Calculations on a threefold-coordinated Si atom bonded to two Ge and one O close to the interface between a HfO2/SiO2 bilayer and Si0.75Ge0.25(001) epitaxially strained to Si (0.4 Å into the Si0.75Ge0.25 from interface 4, the lower (001) face of Si0.75Ge0.25 against SiO2, total charge 0, reaction: among the atoms of Si-Cl + H2O, a step that breaks Si-Cl and forms Si-O, Hf-Cl and Cl-H) with r2SCAN + transition-state theory with a kT/h prefactor (remark: one path at one site in one model; a more direct path may be much lower; not checked against measurements) yield a log10 of the zero-point-corrected reverse rate per second (at 125 °C) of -5.6 and a log10 of the zero-point-corrected reverse rate per second (at 400 °C) of 2.2.
With HSE06 + transition-state theory with a kT/h prefactor, we obtain for a Si dangling bond (backed by three Si, a centre of the Pb family) near the interface of Si4O5N2 layer on Si(001) (0.9 Å into the Si from interface 1, total charge 0, reaction: Si• + H2 → Si-H + H) (remark: one path at one site in one model; the released atom ends up bonded, not free; this method missed its lab check) a log10 of the zero-point-corrected reverse rate per second (at 125 °C) of 9.9 and a log10 of the zero-point-corrected reverse rate per second (at 400 °C) of 11.3.
With r2SCAN + transition-state theory with a kT/h prefactor, we obtain for a regular C-C bond near the interface of SiO2 on the polar faces of 4H-SiC (model 4) (1.1 Å into the 4H-SiC from interface 1, the Si face, (0001), of 4H-SiC against SiO2, total charge +1, reaction: among the atoms of C-H-C, a step that breaks C-H and forms C-C and O-H) (remark: one path at one site in one model; a more direct path may be much lower; the products have a lower arrangement; not checked against measurements) a log10 of the zero-point-corrected reverse rate per second (at 125 °C) of -1.9 and a log10 of the zero-point-corrected reverse rate per second (at 400 °C) of 4.4.
Calculations on a regular O atom near the interface of amorphous Al2O3 on amorphous InGaZnO4 (1.2 Å into the amorphous Al2O3 from interface 1, total charge +1, reaction: O-H → H on another O, sought towards the channel's middle) with HISS + transition-state theory with a kT/h prefactor (remark: one path at one site in one model; the products have a lower arrangement; not checked against measurements) yield a log10 of the zero-point-corrected reverse rate per second (at 125 °C) of 0.3 and a log10 of the zero-point-corrected reverse rate per second (at 400 °C) of 5.7.
With r2SCAN + transition-state theory with a kT/h prefactor, we obtain for an O vacancy near the interface of amorphous HfO2 on amorphous InGaZnO4 (0.0 Å into the amorphous HfO2 from interface 1, total charge +1, reaction: H in the O vacancy → the vacancy + H on a nearby anion) (remark: one path at one site in one model; an end point may not be fully relaxed; may include a change elsewhere in the stack; more than one step, with one saddle converged; not checked against measurements) a log10 of the zero-point-corrected reverse rate per second (at 125 °C) of -0.4 and a log10 of the zero-point-corrected reverse rate per second (at 400 °C) of 5.2.
Calculations on a Si dangling bond (backed by three Si, a centre of the Pb family) near the interface of SiO2 on (001) silicon (model 2) (1.2 Å into the Si from interface 2, total charge 0, reaction: Si-H + HF → Si-F + H2) with HISS + transition-state theory with a kT/h prefactor (remark: one path at one site in one model; more than one step, with one saddle converged; the products have a lower arrangement; not checked against measurements) yield a log10 of the zero-point-corrected reverse rate per second (at 125 °C) of -12.8 and a log10 of the zero-point-corrected reverse rate per second (at 400 °C) of -2.1.
With HSE06 + transition-state theory with a kT/h prefactor, we obtain for an In dangling bond (backed by two P and one O) near the interface of HfO2 on In-terminated InP(001) (0.9 Å into the InP from interface 2, the lower cation-terminated (001) face of InP against HfO2, total charge +1, reaction: In-H + H on an anion → bare In + H2) (remark: one path at one site in one model; not checked against measurements) a log10 of the zero-point-corrected reverse rate per second (at 125 °C) of 3.7 and a log10 of the zero-point-corrected reverse rate per second (at 400 °C) of 7.7.
Calculations on three-coordinated Si defect (2 × Si, 1 × O neighbors) near the interface of Si(001) with a SiO2/HfO2 stack, SiO2 next to the Si (0.5 Å into the Si from interface 4, the lower (001) face of Si against SiO2, total charge +1, reaction: Si-H + H on an anion → bare Si + H2) with r2SCAN + transition-state theory with a kT/h prefactor (remark: one path at one site in one model; the same calculation in HSE06 missed its lab check) yield a log10 of the zero-point-corrected reverse rate per second (at 125 °C) of 5.9 and a log10 of the zero-point-corrected reverse rate per second (at 400 °C) of 9.0.